formula	space group	case	functional	density of states within about 0.4 eV of the Fermi level [states/eV per atom]
rocksalt TiN	No. 225	Nb replacing Ti (Nb_{Ti}), 12.5% Nb	WC	0.395
Ta₅As₄ (tantalum arsenide)	No. 87	neutral Ta-site vacancy (V_{Ta}) (13-fold site), 27-atom cell	DFT (PBEsol)	0.460